Relaxed structures from a DFT study of an N vacancy near the interface of SiO2 on the polar faces of Al0.25Ga0.75N

They can include metastable forms and reference structures, such as a clean host or a free molecule. Learned potentials proposed many of the starting structures, and made any amorphous part.

A periodic cell (Al20Ga59H6N74O73Si33, charge -1), relaxed in r2SCAN:
265
Lattice="11.4786 0 0 -0.4415 11.4701 0 0.8757 -0.6175 24.9292" pbc="T T T"
N 8.646 7.161 0.492
N 5.613 7.748 0.53
N 4.64 10.955 0.638
N 9.45 4.115 0.695
N 6.281 4.878 0.727
N 0.264 6.477 0.742
N 3.3 5.766 0.82
N 1.912 0.358 0.903
N 7.255 1.844 0.878
N 1.078 3.375 0.856
N 10.871 9.566 0.92
N 7.824 10.29 0.877
N 10.432 1.096 0.952
N 4.168 2.667 0.999
Ga 8.098 5.395 1.264
Ga 10.391 7.721 1.321
Ga 7.265 8.468 1.328
Ga 6.776 0.017 1.423
Ga 3.789 0.782 1.39
Ga 9.048 2.347 1.43
Ga 11.207 4.71 1.358
Al 5.069 6.167 1.405
Al 0.647 1.633 1.497
Ga 5.954 3.142 1.498
Ga 2.827 3.971 1.47
Al 9.529 10.821 1.485
Ga 1.965 7.08 1.568
Ga 4.419 9.152 1.602
Al 1.135 10.071 1.56
N 2.519 8.883 1.697
N 8.06 5.441 3.245
N 3.693 0.905 3.341
N 11.172 4.707 3.307
N 5.035 6.195 3.303
N 10.321 7.727 3.285
N 7.275 8.455 3.28
N 6.673 0.044 3.367
N 0.612 1.697 3.357
N 8.957 2.385 3.369
N 5.933 3.21 3.415
N 2.822 4.02 3.399
N 0.929 10.138 3.432
N 9.395 10.816 3.352
N 1.97 6.972 3.518
Al 5.479 8.037 3.755
Al 2.359 8.91 3.786
Ga 9.4 4.189 3.94
Al 6.346 4.972 3.947
Ga 8.566 7.203 3.938
Ga 7.616 10.284 3.945
Ga 1.93 0.409 3.992
Ga 10.321 1.13 3.966
Ga 7.175 1.828 3.993
Ga 4.138 2.668 3.973
Ga 1.039 3.47 3.983
Al 3.293 5.751 4.003
Ga 0.17 6.476 3.994
Ga 10.703 9.533 3.981
Ga 4.353 10.856 4.043
N 5.405 8.061 5.733
N 6.337 4.987 5.843
N 1.929 0.397 5.927
N 10.312 1.131 5.906
N 7.189 1.861 5.938
N 4.117 2.683 5.925
N 0.992 3.474 5.922
N 9.442 4.222 5.896
N 3.253 5.761 5.896
N 8.518 7.248 5.893
N 2.362 8.757 5.873
N 10.727 9.527 5.913
N 7.605 10.332 5.914
N 0.153 6.455 5.95
N 4.591 11.079 6.038
Al 1.921 7.008 6.437
Al 4.11 9.29 6.415
Al 6.753 0.116 6.528
Ga 3.697 0.886 6.548
Ga 0.598 1.66 6.528
Ga 8.971 2.415 6.485
Ga 5.896 3.208 6.522
Ga 2.783 3.977 6.504
Al 11.171 4.705 6.51
Ga 5.026 6.286 6.509
Ga 10.283 7.755 6.527
Ga 7.154 8.524 6.498
Ga 1.044 10.051 6.47
Ga 9.402 10.806 6.502
Ga 8.082 5.47 6.551
N 6.767 0.134 8.432
N 8.967 2.41 8.412
N 2.799 3.933 8.444
N 11.169 4.675 8.395
N 1.917 6.965 8.366
N 4.176 9.237 8.373
N 9.423 10.796 8.44
N 3.654 0.918 8.512
N 0.626 1.609 8.473
N 5.856 3.25 8.486
N 8.03 5.455 8.51
N 5.065 6.267 8.521
N 10.26 7.784 8.469
N 7.124 8.496 8.481
N 1.046 10.118 8.457
Ga 2.374 8.781 8.895
Ga 10.291 1.129 9.018
Al 4.109 2.702 8.987
Ga 3.278 5.705 9.045
Ga 0.106 6.476 8.972
Ga 7.645 10.295 9.029
Ga 4.555 11.048 9.013
Al 1.929 0.387 9.066
Ga 7.202 1.931 9.058
Ga 1.024 3.413 9.091
Ga 9.405 4.181 9.069
Ga 8.498 7.255 9.135
Ga 10.766 9.556 9.095
Al 6.312 4.974 9.168
Al 5.412 8.027 9.162
N 4.074 2.75 10.829
N 2.352 8.708 10.838
N 10.285 1.143 10.928
N 0.143 6.505 10.904
N 1.954 0.398 11.025
N 7.249 1.937 11.007
N 0.986 3.33 11.042
N 9.423 4.123 10.985
N 3.203 5.742 11.046
N 7.678 10.305 10.951
N 4.517 11.033 11.029
N 6.302 4.959 11.142
N 8.523 7.256 11.079
N 10.807 9.59 11.104
Al 1.872 6.976 11.156
N 5.335 8.096 11.167
Ga 3.765 0.996 11.44
Ga 6.772 0.134 11.531
Ga 9.419 10.847 11.546
Al 0.535 1.56 11.604
Al 9.004 2.389 11.603
Ga 5.818 3.107 11.613
Ga 11.191 4.698 11.567
Ga 1.16 10.047 11.555
Ga 2.744 3.921 11.699
Ga 8.148 5.429 11.705
Ga 7.206 8.553 11.704
Al 3.929 9.342 11.655
Ga 4.959 6.245 11.839
Ga 10.319 7.755 11.77
O 5.146 2.056 13.073
O 2.678 9.68 13.101
O 11.702 0.997 13.23
H 2.801 3.851 13.22
O 6.921 -0.071 13.302
O 9.283 2.16 13.302
O 11.368 5.176 13.308
H 10.516 7.874 13.285
O 8.669 5.291 13.432
O 7.541 8.917 13.472
O 4.941 6.145 13.684
O 9.074 11.064 13.782
Si 10.28 1.109 13.999
Si 7.499 10.416 14.039
Si 10.064 5.28 14.232
Si 5.239 2.351 14.664
Si 2.962 9.34 14.701
O 6.379 3.518 14.838
O 3.29 7.779 14.858
O 4.295 10.207 14.92
O 3.743 2.742 15.148
Si 4.141 6.409 15.057
O 10.064 6.598 15.219
O 10.155 4.051 15.277
O 3.001 5.267 15.319
O 10.617 1.498 15.536
O 5.698 1.113 15.583
O 6.892 10.466 15.55
O 1.164 3.269 15.715
O 1.73 9.659 15.709
Si 2.706 3.763 15.844
Si 5.376 10.999 15.82
Si 11.075 2.991 16.04
O 7.738 5.612 15.972
Si 7.131 4.096 16.152
Si 8.915 6.708 16.331
O 5.061 6.561 16.43
O 8.522 8.286 16.543
O 10.726 9.778 16.552
O 8.159 3.02 16.793
Si 0.776 9.445 17.016
O 5.96 4.258 17.269
Si 9.326 9.462 17.332
O 4.916 10.667 17.322
O 3.036 3.733 17.411
O 10.656 3.101 17.616
O 0.804 7.918 17.627
O 8.442 10.789 17.652
Si 5.585 5.75 17.768
O 9.453 6.242 17.79
Si 9.105 2.993 18.123
O 1.255 10.514 18.16
O 6.907 6.284 18.606
Si 3.065 4.619 18.74
Si 5.313 -0.246 18.824
O 1.753 5.578 18.762
O 4.361 5.601 18.813
O 9.792 8.976 18.812
O 4.377 1.075 18.946
O 8.952 1.616 18.936
Si 8.386 0.114 18.997
Si 8.444 5.808 18.982
Si 1.285 7.115 18.974
O 8.611 4.195 19.107
O 6.805 0.197 19.196
O 2.598 7.958 19.401
Si 1.529 -0.38 19.683
O 4.373 9.96 19.713
O 1.998 1.149 19.879
O 3.186 3.477 19.876
Si 3.445 1.883 20.019
O 11.619 7.012 20.137
O 11.031 10.966 20.127
Si 9.844 9.879 20.168
O 8.972 6.503 20.338
O 8.502 10.758 20.281
Si 3.161 9.12 20.357
O 1.965 10.163 20.681
Si 10.278 7.181 21.029
O 10.043 8.761 21.294
O 4.199 1.753 21.43
O 3.557 8.375 21.724
O 5.89 -0.124 22.289
O 10.314 6.528 22.547
Si 5.158 1.26 22.622
O 1.364 7.362 23.018
Si 2.768 8.137 23.108
O 6.005 8.363 23.058
O 6.037 2.519 23.213
O 8.848 3.866 23.311
O 11.529 4.283 23.335
O 2.812 4.776 23.348
O 7.746 6.12 23.263
O 1.628 0.395 23.362
O 10.437 1.85 23.367
O 5.499 5.548 23.399
O 8.713 8.294 23.571
Ga 5.954 10.156 23.584
O 10.327 10.278 23.64
O 7.69 10.759 23.571
Ga 7.085 3.983 23.722
Ga 1.178 5.64 23.691
Si 9.195 6.773 23.692
Si 6.4 6.989 23.741
O 4.118 0.742 23.801
Si 10.296 3.377 23.811
O 2.667 9.618 23.785
Ga 11.401 0.469 23.921
Si 2.876 -0.258 24.085
Si 3.985 5.556 24.063
O 3.698 7.172 24.053
Si 8.862 9.817 24.05
H 8.115 1.174 24.784
H 2.005 2.778 24.762
H 11.736 9.014 24.826
H 5.088 2.109 24.914

A periodic cell (Al20Ga59H6N74O73Si33, charge -4, net moment 1 μB), relaxed in r2SCAN:
265
Lattice="11.4786 0 0 -0.4415 11.4701 0 0.8757 -0.6175 24.9292" pbc="T T T"
N 2.089 8.795 0.199
N 8.441 7.19 0.49
N 4.572 11.031 0.536
N 0.097 6.449 0.648
N 5.39 7.926 0.631
N 9.347 4.153 0.651
N 6.189 4.886 0.717
N 3.253 5.714 0.676
N 1.825 0.375 0.806
N 0.993 3.387 0.828
N 10.702 9.572 0.83
N 7.732 10.323 0.811
N 10.325 1.133 0.92
N 7.17 1.888 0.851
N 4.077 2.669 0.941
Ga 7.976 5.408 1.241
Ga 1.885 7.064 1.212
Ga 10.244 7.717 1.223
Ga 3.709 0.791 1.321
Ga 11.111 4.702 1.308
Ga 7.122 8.525 1.309
Ga 3.86 9.239 1.31
Al 1.041 10.017 1.263
Ga 6.707 0.062 1.358
Al 0.562 1.637 1.438
Ga 8.953 2.389 1.399
Ga 2.751 3.977 1.415
Al 4.971 6.2 1.359
Al 9.431 10.848 1.431
Ga 5.853 3.158 1.488
N 11.121 4.687 3.249
N 7.989 5.449 3.221
N 1.894 6.985 3.196
N 10.21 7.721 3.189
N 1.099 9.959 3.172
N 6.735 0.1 3.294
N 3.706 0.849 3.277
N 0.596 1.637 3.295
N 8.929 2.411 3.332
N 2.774 4.011 3.34
N 4.986 6.196 3.252
N 7.049 8.493 3.252
N 9.402 10.784 3.293
N 5.87 3.205 3.393
Al 2.575 8.747 3.723
Ga 0.126 6.488 3.846
Ga 10.775 9.495 3.836
Ga 1.942 0.304 3.853
Ga 10.284 1.122 3.898
Ga 4.079 2.641 3.933
Ga 1 3.443 3.918
Ga 9.353 4.215 3.905
Al 6.273 4.972 3.911
Al 3.225 5.786 3.881
Ga 8.437 7.237 3.869
Al 5.266 8.022 3.937
Ga 7.593 10.277 3.907
Ga 4.523 10.846 3.945
Ga 7.154 1.865 3.96
N 1.896 0.348 5.792
N 10.268 1.124 5.826
N 0.956 3.46 5.849
N 6.284 4.963 5.81
N 3.195 5.759 5.793
N 0.151 6.454 5.821
N 8.481 7.244 5.819
N 5.404 8 5.843
N 2.378 8.74 5.754
N 10.725 9.513 5.775
N 7.151 1.854 5.897
N 4.068 2.665 5.87
N 9.405 4.227 5.85
N 7.573 10.317 5.861
N 4.566 11.061 5.957
Ga 0.572 1.63 6.422
Ga 8.937 2.412 6.436
Al 11.147 4.71 6.437
Al 1.901 7.01 6.388
Ga 10.266 7.739 6.421
Al 4.102 9.273 6.408
Ga 1.037 10.011 6.386
Ga 9.385 10.787 6.41
Al 6.715 0.104 6.492
Ga 3.66 0.855 6.48
Ga 5.841 3.185 6.502
Ga 2.746 3.969 6.456
Ga 8.033 5.466 6.505
Ga 4.967 6.236 6.515
Ga 7.146 8.509 6.496
N 0.579 1.602 8.35
N 11.137 4.679 8.324
N 1.893 6.968 8.298
N 4.13 9.227 8.34
N 1.004 10.08 8.334
N 9.376 10.786 8.34
N 6.712 0.117 8.378
N 3.603 0.892 8.421
N 8.927 2.408 8.353
N 2.777 3.918 8.402
N 10.227 7.754 8.361
N 5.802 3.222 8.462
N 7.984 5.439 8.459
N 5.014 6.23 8.502
N 7.105 8.482 8.452
Ga 10.258 1.118 8.932
Ga 0.095 6.48 8.923
Ga 2.329 8.788 8.923
Al 1.871 0.354 8.976
Ga 7.162 1.905 9.018
Al 4.054 2.643 9.013
Ga 0.991 3.394 9.013
Ga 9.374 4.176 9.02
Ga 10.724 9.537 9
Ga 7.597 10.294 8.98
Ga 4.487 11.04 9.034
Al 6.271 4.948 9.15
Ga 3.222 5.696 9.052
Ga 8.475 7.236 9.091
Al 5.378 8.008 9.118
N 1.788 0.373 10.82
N 10.219 1.142 10.844
N 0.127 6.507 10.849
N 2.301 8.738 10.843
N 7.216 1.907 10.947
N 4.032 2.652 10.857
N 9.393 4.115 10.944
N 10.678 9.548 10.943
N 7.604 10.305 10.897
N 0.95 3.329 10.956
N 8.49 7.223 11.03
N 4.459 10.981 10.997
N 6.284 4.938 11.114
N 3.157 5.736 11.052
N 5.345 8.039 11.08
Al 1.844 7.014 11.219
Ga 9.361 10.831 11.409
Ga 6.673 0.121 11.509
Al 0.496 1.545 11.479
Ga 11.178 4.696 11.494
Al 8.955 2.37 11.553
Ga 5.78 3.075 11.573
Ga 7.18 8.541 11.643
Ga 3.552 0.86 11.677
Ga 2.721 3.858 11.67
Ga 8.13 5.414 11.695
Ga 10.28 7.77 11.688
Al 3.94 9.254 11.652
Ga 0.996 10.091 11.673
Ga 4.943 6.234 11.809
O 11.668 1.089 13.133
O 5.448 2.233 13.169
H 2.717 3.839 13.202
O 11.407 5.155 13.244
H 10.464 7.847 13.206
O 6.899 -0.101 13.28
O 9.232 2.166 13.265
O 3.265 8.991 13.266
O 8.718 5.31 13.428
O 7.554 8.914 13.414
O 4.997 6.222 13.673
O 9.074 11.077 13.75
Si 10.269 1.126 13.924
Si 7.513 10.411 13.994
Si 10.129 5.263 14.198
Si 5.42 2.402 14.741
Si 3.261 9.166 14.861
O 6.494 3.599 15.04
O 4.266 10.395 15.109
O 3.894 2.738 15.196
Si 4.378 6.335 15.151
O 10.195 6.561 15.224
O 10.274 4.033 15.254
O 3.134 5.271 15.293
O 10.683 1.487 15.462
O 3.771 7.786 15.499
O 6.967 10.447 15.535
O 5.891 1.168 15.684
O 1.296 3.246 15.675
O 1.868 9.434 15.712
Si 2.83 3.767 15.818
Si 5.492 11.044 15.911
Si 11.203 2.95 15.976
O 7.984 5.496 16.139
Si 7.338 4.001 16.331
O 5.412 6.19 16.431
Si 9.118 6.648 16.404
O 8.69 8.223 16.606
O 10.926 9.674 16.674
O 8.386 2.88 16.84
Si 1.005 9.371 17.08
O 3.14 3.797 17.395
Si 9.501 9.384 17.408
O 5.182 10.645 17.445
O 10.866 3.017 17.584
O 6.287 4.074 17.58
O 8.61 10.713 17.727
Si 5.834 5.598 17.883
O 9.701 6.234 17.864
O 1.069 7.938 17.896
O 1.519 10.539 18.119
Si 9.342 2.904 18.156
O 7.13 6.226 18.686
Si 3.241 4.619 18.756
O 4.546 5.589 18.85
O 1.945 5.572 18.899
O 9.922 8.88 18.895
Si 5.531 -0.389 18.985
O 9.172 1.546 19.003
Si 8.673 5.756 19.028
Si 8.591 0.045 19.088
O 4.568 0.918 19.112
O 8.888 4.143 19.119
Si 1.473 7.082 19.235
O 7.02 0.097 19.36
Si 1.762 -0.368 19.638
O 2.147 1.188 19.849
O 3.406 3.442 19.833
O 4.591 9.762 19.813
O 2.733 7.855 19.88
Si 3.624 1.86 20.056
O 11.269 10.879 20.071
Si 10.074 9.812 20.218
O 11.732 6.849 20.3
O 9.102 6.472 20.398
O 8.757 10.722 20.369
Si 3.356 9.128 20.666
O 2.23 10.288 20.684
Si 10.383 7.116 21.156
O 10.291 8.719 21.363
O 4.34 1.878 21.488
O 5.737 -0.293 22.089
O 3.586 8.635 22.19
Si 5.227 1.132 22.599
O 10.196 6.474 22.662
O 1.391 7.321 23.012
O 6.159 8.616 23.064
O 5.281 4.109 23.218
O 11.458 4.233 23.247
O 6.442 1.908 23.338
O 10.154 1.903 23.343
O 8.736 4.072 23.322
O 2.71 4.772 23.287
O 7.419 6.266 23.351
Si 2.514 8.397 23.425
O 8.158 -0.574 23.51
O 1.503 0.93 23.484
O 4.72 6.56 23.452
O 8.754 8.351 23.498
O 1.888 9.923 23.472
Ga 5.968 10.329 23.545
Ga 1.117 5.603 23.634
O 10.295 10.377 23.586
O 4.07 0.669 23.7
Ga 6.973 3.703 23.724
Si 8.954 6.772 23.689
Si 10.164 3.448 23.768
Si 4.174 5.074 23.815
Si 6.145 7.239 23.805
Ga 11.246 0.606 23.888
Si 2.658 -0.053 23.987
Si 8.825 9.872 23.978
H 1.899 2.751 24.733
H 11.529 9.048 24.739
H 8.003 1.235 24.756
H 5.029 2.093 24.858

A periodic cell (Al20Ga59H6N74O73Si33, charge -3), relaxed in r2SCAN:
265
Lattice="11.4786 0 0 -0.4415 11.4701 0 0.8757 -0.6175 24.9292" pbc="T T T"
N 2.09 8.798 0.204
N 8.439 7.19 0.484
N 0.096 6.45 0.649
N 5.383 7.938 0.638
N 4.555 10.996 0.577
N 9.344 4.156 0.655
N 6.177 4.897 0.736
N 3.251 5.714 0.689
N 1.822 0.381 0.808
N 0.993 3.392 0.822
N 10.685 9.572 0.807
N 7.73 10.329 0.811
N 10.324 1.139 0.91
N 7.162 1.889 0.854
N 4.077 2.655 0.956
Ga 7.973 5.412 1.238
Ga 1.876 7.055 1.199
Ga 10.241 7.718 1.212
Al 1.009 10.03 1.229
Ga 3.702 0.78 1.325
Ga 11.108 4.702 1.302
Ga 7.14 8.529 1.291
Ga 3.835 9.204 1.277
Ga 6.708 0.061 1.352
Al 0.558 1.644 1.428
Ga 8.951 2.39 1.39
Ga 2.751 3.969 1.41
Al 4.965 6.218 1.363
Al 9.428 10.858 1.416
Ga 5.85 3.163 1.49
N 1.048 9.989 3.147
N 11.131 4.695 3.245
N 7.986 5.46 3.219
N 1.924 6.997 3.2
N 10.235 7.725 3.18
N 7.13 8.508 3.236
N 6.744 0.107 3.292
N 3.734 0.769 3.29
N 0.607 1.648 3.287
N 8.932 2.419 3.324
N 2.791 3.991 3.338
N 4.965 6.303 3.273
N 9.41 10.806 3.281
N 5.861 3.228 3.397
Al 2.412 8.783 3.696
Ga 0.132 6.489 3.849
Ga 10.747 9.506 3.838
Ga 1.933 0.317 3.858
Ga 10.293 1.137 3.898
Ga 4.092 2.607 3.938
Ga 1.002 3.446 3.921
Ga 9.354 4.222 3.903
Al 6.266 5.006 3.913
Al 3.226 5.761 3.886
Ga 8.478 7.232 3.87
Al 5.421 8.084 3.95
Ga 7.626 10.301 3.905
Ga 7.161 1.884 3.958
Ga 4.597 10.825 3.996
N 2.398 8.748 5.692
N 1.902 0.352 5.793
N 10.276 1.133 5.821
N 0.96 3.463 5.847
N 9.409 4.235 5.843
N 6.286 4.978 5.802
N 3.203 5.763 5.782
N 0.159 6.462 5.809
N 8.489 7.252 5.814
N 5.404 8.009 5.83
N 10.736 9.52 5.77
N 7.158 1.861 5.889
N 4.072 2.66 5.872
N 7.583 10.326 5.853
N 4.572 11.061 5.967
Ga 0.575 1.634 6.437
Ga 8.947 2.42 6.44
Al 11.151 4.718 6.437
Al 1.907 7.012 6.378
Ga 10.274 7.747 6.43
Al 4.109 9.275 6.422
Ga 1.04 10.02 6.401
Ga 9.398 10.797 6.42
Al 6.734 0.113 6.496
Ga 3.657 0.857 6.495
Ga 5.854 3.196 6.492
Ga 2.747 3.976 6.451
Ga 8.04 5.474 6.507
Ga 4.971 6.24 6.521
Ga 7.162 8.521 6.503
N 11.144 4.688 8.315
N 1.899 6.982 8.27
N 4.138 9.228 8.331
N 1.016 10.085 8.339
N 9.387 10.795 8.337
N 6.726 0.127 8.376
N 3.612 0.897 8.446
N 0.584 1.602 8.36
N 8.931 2.415 8.353
N 5.817 3.237 8.444
N 2.78 3.936 8.388
N 10.236 7.76 8.355
N 7.111 8.491 8.443
N 7.989 5.447 8.452
N 5.017 6.237 8.499
Ga 10.258 1.121 8.948
Ga 0.107 6.493 8.926
Al 1.857 0.349 9.014
Ga 7.169 1.919 9.023
Al 4.071 2.685 8.966
Ga 0.993 3.405 9.013
Ga 9.382 4.187 9.02
Ga 2.329 8.788 8.969
Ga 10.732 9.54 9.041
Ga 7.618 10.299 8.988
Ga 4.518 11.023 8.999
Ga 3.215 5.719 9.056
Ga 8.487 7.244 9.091
Al 5.388 8.009 9.125
Al 6.28 4.959 9.155
N 4.059 2.696 10.82
N 0.136 6.52 10.842
N 2.358 8.701 10.842
N 1.835 0.447 10.875
N 10.23 1.149 10.854
N 0.951 3.362 10.944
N 9.397 4.124 10.937
N 10.645 9.55 10.943
N 7.595 10.322 10.895
N 7.217 1.921 10.953
N 8.486 7.221 11.019
N 4.466 10.997 11.001
N 6.284 4.938 11.118
N 3.158 5.727 11.055
N 5.369 8.047 11.071
Al 1.85 7.027 11.247
Ga 3.605 0.9 11.262
Ga 9.366 10.831 11.437
Ga 6.698 0.134 11.519
Al 0.501 1.586 11.492
Ga 11.177 4.724 11.491
Al 8.965 2.383 11.555
Ga 5.797 3.087 11.604
Ga 7.195 8.546 11.639
Al 3.94 9.231 11.648
Ga 2.708 3.885 11.665
Ga 8.137 5.424 11.697
Ga 10.279 7.791 11.682
Ga 4.944 6.247 11.811
Ga 0.931 10.059 12.122
O 5.335 2.167 13.144
O 11.664 1.208 13.155
H 2.746 3.745 13.188
O 11.419 5.159 13.241
H 10.413 7.796 13.204
O 6.895 -0.101 13.286
O 9.19 2.175 13.27
O 3.363 8.978 13.281
O 8.726 5.299 13.421
O 7.574 8.924 13.405
O 4.987 6.211 13.666
O 9.082 11.097 13.708
Si 10.255 1.159 13.925
Si 7.524 10.417 13.989
Si 10.137 5.263 14.194
Si 5.396 2.366 14.728
Si 3.269 9.148 14.874
O 6.487 3.562 14.985
Si 4.363 6.314 15.145
O 4.271 10.377 15.147
O 3.878 2.698 15.208
O 10.277 4.024 15.239
O 10.191 6.553 15.224
O 3.136 5.231 15.279
O 10.648 1.479 15.475
O 3.734 7.751 15.508
O 6.987 10.447 15.53
O 5.894 1.151 15.675
O 1.286 3.218 15.673
O 1.875 9.429 15.72
Si 2.818 3.738 15.824
Si 5.509 11.03 15.923
Si 11.191 2.941 15.978
O 7.97 5.478 16.11
Si 7.323 3.981 16.287
O 5.407 6.181 16.414
Si 9.105 6.63 16.395
O 8.682 8.204 16.61
O 10.919 9.662 16.68
O 8.373 2.87 16.818
Si 1.001 9.362 17.079
O 3.12 3.775 17.401
Si 9.494 9.365 17.411
O 6.262 4.051 17.53
O 5.223 10.642 17.462
O 10.85 3.019 17.582
O 8.594 10.688 17.739
Si 5.824 5.574 17.86
O 9.685 6.205 17.855
O 1.065 7.929 17.898
Si 9.323 2.891 18.141
O 1.514 10.527 18.125
O 7.116 6.196 18.672
Si 3.233 4.605 18.755
O 4.54 5.569 18.833
O 1.94 5.561 18.905
O 9.919 8.864 18.9
Si 5.539 -0.394 18.997
O 9.164 1.532 18.987
Si 8.657 5.731 19.017
Si 8.586 0.032 19.094
O 4.567 0.907 19.118
O 8.861 4.118 19.116
Si 1.469 7.072 19.232
O 7.019 0.092 19.399
Si 1.759 -0.378 19.641
O 3.404 3.433 19.839
O 4.592 9.754 19.821
O 2.144 1.178 19.858
O 2.727 7.843 19.889
Si 3.62 1.851 20.056
O 11.27 10.863 20.086
Si 10.07 9.8 20.219
O 11.727 6.839 20.302
O 9.09 6.449 20.39
O 8.76 10.717 20.378
Si 3.352 9.12 20.66
O 2.229 10.282 20.693
Si 10.368 7.104 21.138
O 10.273 8.704 21.366
O 4.337 1.872 21.494
O 5.726 -0.299 22.11
O 3.584 8.634 22.192
Si 5.225 1.134 22.603
O 10.187 6.468 22.654
O 1.384 7.324 23.027
O 6.151 8.611 23.067
O 5.274 4.108 23.229
O 8.727 4.081 23.344
O 11.453 4.23 23.254
O 2.703 4.768 23.304
O 6.436 1.908 23.356
O 10.136 1.905 23.351
O 7.41 6.262 23.36
Si 2.513 8.398 23.417
O 8.129 -0.572 23.541
O 1.501 0.934 23.485
O 4.71 6.56 23.469
O 8.74 8.349 23.506
O 1.886 9.922 23.49
Ga 1.108 5.603 23.625
Ga 5.947 10.315 23.557
O 10.277 10.384 23.577
O 4.073 0.673 23.717
Ga 6.966 3.703 23.727
Si 8.951 6.769 23.678
Si 10.157 3.45 23.771
Si 4.168 5.07 23.821
Si 6.14 7.235 23.805
Ga 11.24 0.61 23.871
Si 2.657 -0.046 23.985
Si 8.812 9.874 23.974
H 1.9 2.76 24.726
H 11.5 9.044 24.716
H 7.991 1.239 24.758
H 5.031 2.066 24.872
